| Crystal | Symmetry | Theory | Result |
|---|---|---|---|
| MnPt4Zn3 | Pmmm, orthorhombic | MACE-MPA-0 (machine-learned potential) | E_form -0.5 eV per atom |
| Sr3CaAu6Ag2 | F222, orthorhombic | GGA-PBEsol | electronic density of states near the Fermi level (within about 0.4 eV) 0.349 states/eV per atom |
| BaSr3O3 | Ima2, orthorhombic | HSE | E_form -2.2 eV per atom |
| Fe7Co3PdNi3 | P4mm | PET-OMat-S (machine-learned potential) | isotropic shear modulus μ (Hill approximation) 62.07 GPa; Young's modulus E in the Hill approximation 165.7 GPa; elastic stiffness constant C11 231.2 GPa; elastic stiffness constant C12 99.30 GPa; elastic stiffness constant C13 159.9 GPa; elastic stiffness constant C33 218.8 GPa |